Calculated properties

Ni-Cu-In-Bi compound NiCu<sub>3</sub>InBi (P3m1, #156) | GGA-PBEsol | ΔH<sub>f</sub> 0.13 eV per atom
Fr2ZnCdAs2 (P-6m2), +1.5% biaxial strain in the (0001) plane, other dimensions held | GGA-PBEsol | total energy per atom referenced to zero strain 4.287 meV/atom | mean in-plane stress (negative in compression) 1.366 GPa
CdSn2HgSe4 (P2/m) | HSE (remark: doubtful: it includes the strain energy of another functional's geometry) | ΔH<sub>f</sub> -0.36 eV per atom
ordered Ge<sub>0.5</sub>Si<sub>0.5</sub>O<sub>2</sub> (P-42<sub>1</sub>m, #113), -1.6% biaxial strain in the (100) plane | MACE-MPA-0 (machine-learned potential) | total energy per atom referenced to zero strain 6.861 meV/atom | mean in-plane stress (negative in compression) -7.783 GPa